| formula | symmetry | system | functional | remark | result |
|---|---|---|---|---|---|
| zinc-blende ZnS | - | Ge(i) center, most stable configuration on the diffusion path | DFT-r2SCAN | a rival form or path lies close; not checked against measurements | relaxation volume in charge state 0 31.8 Å³ |
| reaction Zr(CH3O)(MeCp)2* → Zr(MeCp)2* + CH3O* on Si-terminated ZrSi2(021) (axes c < a < b) | - | - | harmonic transition-state theory on r2SCAN+rVV10//rev-vdW-DF2 | the same calculation in rev-vdW-DF2 missed its lab check on barriers; the barrier may be far too high, as the top wasn't joined to the reactant; no saddle, as the path falls straight to the products | 200 °C forward rate constant, log10(k/s⁻¹) 2.7; 300 °C forward rate constant, log10(k/s⁻¹) 4.4; 400 °C forward rate constant, log10(k/s⁻¹) 5.6; 300 °C reverse rate constant per site at unit coverages, log10(k/s⁻¹) -2.4 |
| HCOOH on Mo(321) precovered with 1.2 ethylbenzene molecules per nm² | - | 1.67 nm² cell, PhEt: ethylbenzene | optB88-vdW//rev-vdW-DF2 | the same calculation in rev-vdW-DF2 missed its lab check on clean surfaces | adsorption energy E_ads (negative = bound) -1.85 eV |
| TiSi2 | Cmcm | Ti migration by the vacancy mechanism, self-diffusion, axes a < c < b, rich limits set by the pure elements or spontaneous vacancies, ignoring other compounds | RPBE on r2SCAN geometries | the same calculation in r2SCAN missed its lab check; an upper bound; diffusion in real samples may be far faster | E_a for diffusion, equilibrium c_v, Ti-rich 7.54 eV; E_a for diffusion, equilibrium c_v, Si-rich 6.16 eV |
| rutile SnO2 | - | Au(Sn) center, μ_tot(q = +1) = 0 μB, μ_tot(q = 0) = 1 μB | DD-r2SCAN | such values missed their lab check | photoluminescence linewidth at 0 K for recombination of a valence-band hole with the defect in charge state 0 0.58 eV |
| beta-Ga2O3 | C2/m, #12 | Nb(Ga) center, six-fold coordinated Ga site, charge +1, 1 unpaired spin, without free-carrier scattering, 1e20 cm⁻³ | r2SCAN + T-matrix and Boltzmann transport | this method missed its lab check on dopants that give free carriers; the defect's scattering is probably a little low; leaves out scattering by the defect's spin or reorientation; the longest shear waves are probably too slow | average defect scattering rate of 1 THz phonons from the force-constant difference alone 0.086 ns⁻¹ |
| MgO | - | Ga(Mg) center, charge 0, spin 1/2, about Oh symmetry, nucleus: Mg with 6 O at 2.10 Å, 5.95 Å from the atom with the most spin, mean of 12 alike | DFT-HSE06 | this charge is never the stable one | ²⁵Mg quadrupolar coupling constant C_Q -0.16 MHz; net unpaired spin inside the atomic Voronoi polyhedron 0.001 electrons |
| amorphous In-Ga-Zn oxide (In:Ga:Zn = 1:2:1) | - | Ga atom (bonded to 4 O at 1.84 to 1.92 Å), defect-free, quenched sample 8 | HSE06 on r2SCAN geometries | such values missed their lab check; a learned potential made the glass | gallium-71 quadrupolar coupling C_Q 17.2 MHz |
| heavily O-doped 4H-SiC (P6_3mc) with 6.25% substitution on the C sublattice (3.0×10²¹ cm⁻³) | - | ordered neutral dopants, h site next to 4 Si, undoped-host r2SCAN lattice, site symmetry Cs, no SOC | LAK on r2SCAN geometries | not checked against measurements; the structure may be peculiar to so small a cell; another form is close in energy, and other methods may prefer it; the conduction band edge is ill-defined | ΔE of the fourth-lowest split CBM level relative to the undoped CBM 0.485 eV; spectral weight, fourth-lowest split CBM level 10 %; shift on doping of the fifth-lowest level into which the conduction band edge splits 0.581 eV; spectral weight of the fifth-lowest level into which the conduction band edge splits 10 % |
| a 6-layer stack of BN in Ab Bc Ab Bc Ca Bc stacking | - | sites lettered from the bottom, anions in capitals | HSE06 on r2SCAN+rVV10 geometries | not checked against measurements | CBM weight on layer 5 from the bottom 45 %; CBM weight on layer 6 from the bottom 8 % |
| a-InGaZnO (In:Ga:Zn = 5:1:3) | - | In atom (bonded to 5 O; 3.95 Å from the defect) at an O vacancy with one H 3.7 Å away (charge +1; as H on metal; the missing O was bonded to 3 In and 1 Zn; the metals nearest to the vacant site are Zn at 1.6 Å, In at 2.1 Å, In at 2.6 Å, Zn at 3.0 Å and In at 3.0 Å) | LAK on r2SCAN geometries | such values missed their lab check, which had only other elements; a learned potential made the glass | nuclear quadrupole interaction constant C_Q(¹¹⁵In) 216 MHz |
| a-Ga-Zn-O (cation ratio Ga:Zn = 2:1) | - | Ga atom (bonded to 4 O; to 5 O without the defect; 2.72 Å from the defect) at interstitial H (charge -1; as a hydroxyl; nearest metals Ga at 2.3 Å, Zn at 2.5 Å, Ga at 2.7 Å, Zn at 2.8 Å and Ga at 2.9 Å) | HSE06 on r2SCAN geometries | such values missed their lab check; a learned potential made the glass; metals trap two of the electrons | gallium-71 quadrupolar coupling C_Q -14.4 MHz |
| S in place of Ir at the IrAl(110) / TaN(0001) (WC-type, Ta-terminated) coincidence interface | - | Γ = 1/1.14 atoms/nm², 9:16 interface supercell, twisted by 5.9°, TaN lattice strained -0.4% and -4.2% | DFT-r2SCAN | not checked against measurements; an idealized interface, with no sites tried inside the TaN; the host has moments that may be an artifact; the conductor would break within itself first | impurity segregation energy to the cleaved TaN face from substitutional solution in bulk IrAl (negative favours segregation) -5.88 eV |
| otherwise clean silicon (001) surface with (2×1) terraces separated by rebonded SB steps | - | reaction SiH2CH3* → SiH2* + CH3* (decomposition of an adsorbed fragment; the group's CH3 moves to a surface Si atom that is two bonds from its site, and its Si atom bonds to a surface Si atom that is bonded to its site) at two neighbouring rebonded atoms at a step's foot (Si-SiH2CH3 and Si-H), A = 4.73 nm² per surface cell | HSE06-D3(BJ)//r2SCAN+rVV10 | r2SCAN+rVV10 missed its lab check on barriers; a bare dimer is flat rather than buckled in some state; its electronic state is in doubt; the steps were kept buckled, though a level form with spins is lower in some methods | activation barrier 1.30 eV; E_a,rev 2.09 eV |
| amorphous Al2O3 with 7.2 OH per nm² | - | C atom (in a molecule with no bond to the surface; bonded to 2 H, C and Ru; one of 2 alike) of intact adsorbed tricarbonyl(2,3-dimethylbutadiene)ruthenium, coverage 0.90 per nm² | PBEsol ΔSCF on r2SCAN+rVV10 geometries | its lab check passed, but had no case like this; one small patch, and a learned potential made the glass; the surface is metastable, as it has a lower form | C 1s core-level binding energy (CLBE, from the surface's pre-adsorption vacuum level, aligned to one measured peak) 289.42 eV |
| ferroelectric orthorhombic (Pca2_1) Hf0.5Zr0.5O2 with 3.12% uncompensated oxygen vacancies (per O site) | - | (111) film, 0% biaxial strain, Hf16Zr16O62 SQS cell, homogeneous polarization switching via Pbcm with O crossing the cation planes | r2SCAN+rVV10 | - | volume per cation site (TS) 32.64 Å³; calculated E_gap (at the transition state) 2.08 eV |
| adlayer of dmbd on Al/Ru-terminated RuAl(110) | - | 1.77 nm² cell, dmbd: 2,3-dimethylbutadiene | rev-vdW-DF2 | - | work function of the adsorbate-covered surface at 0.6 per nm² 4.52 eV; mean net charge per adsorbate from Bader analysis, coverage 0.6 per nm² -0.42 e; work function of the adsorbate-covered surface at 1.1 per nm² 4.20 eV; mean net charge per adsorbate from Bader analysis, coverage 1.1 per nm² -0.45 e; work function of the adsorbate-covered surface at 1.7 per nm² 3.80 eV; mean net charge per adsorbate from Bader analysis, coverage 1.7 per nm² -0.57 e |
| additional molybdenum atom in the amorphous Y2O3 matrix | - | charge q = 0, average of all cells | PBEsol on r2SCAN geometries | not checked against measurements; a learned potential made the glass; a saddle is unconfirmed; may be too low, as a lower state was found; a lower path may be missing | diffusion barrier for 10 Å of travel starting at the global-minimum site 3.88 eV |
| elementary step *Hf(NH2)F4 → *Hf(HF)(NH)F3 on the Hf/N-terminated (100) surface of HfN | - | - | r2SCAN+rVV10//rev-vdW-DF2 | this method puts whole depositions too far uphill | ΔE_r (each adsorbed species calculated separately) 2.35 eV |
| a-InGaZnO (In:Ga:Zn = 1:4:1) | - | O atom (bonded to 2 In and 1 Ga; 2.57 Å from the defect) at an O vacancy (charge 0; the missing O was bonded to 1 In and 2 Ga; nearest metals In at 1.2 Å, Ga at 1.6 Å, Ga at 3.2 Å, Ga at 3.3 Å and Ga at 3.4 Å) | DFT-r2SCAN | not checked against measurements; a learned potential made the glass; includes a lasting rearrangement of the glass; with the core hole its sign may differ | initial-state oxygen 1s core-electron binding energy minus its mean value in the film without defects -0.20 eV; initial-state oxygen 1s core-electron binding energy minus that of the same atom without the defect -0.15 eV |
| a bilayer of ZrSSe (S-Zr-Se from the bottom) on PtSe2 in AbC CaB stacking | - | sites lettered from the bottom, anions in capitals, strained to a common lattice | HSE06-D3(BJ) on r2SCAN+rVV10 geometries | not checked against measurements | electrostatic potential step Δφ across the slab (vacuum above minus below) -117.8 mV |
| V_O near the SiO2/Si(001) interface, model 3 | - | 2.0 Å into the amorphous SiO2 from interface 1, total charge +1, reaction: among the atoms of Si-H-Si, a step that breaks Si-H and forms Si-Si and O-H | DFT-HSE06 | one path at one site in one model; the products have a lower arrangement; not checked against measurements | ΔE = E_final − E_initial 0.94 eV |
| α-quartz SiO2(10-10) with 7.6 vicinal silanols per nm² | - | etch step (*O)3SiF + HCl(g) → (*O)2SiClF + *OH (HCl breaking the Si-O back bond), 1.31 nm² cell | r2SCAN+rVV10 | - | μ_⊥(products adsorbed) − μ_⊥(initial surface) per cell, positive toward the vacuum -0.11 e Å |
| tetragonal BaTiO3 | P4mm, #99 | Pt(Ba) center | DD-RSH-CAM | the perfect host is probably unstable at 0 K; not converged with the cell's size; spin-orbit coupling matters here, and is left out; less sure for a partly filled d or f shell; an unsure finite-size correction | (6+/5+) level relative to the valence band maximum 1.12 eV; (6+/5+) level's depth below the conduction band minimum 3.20 eV |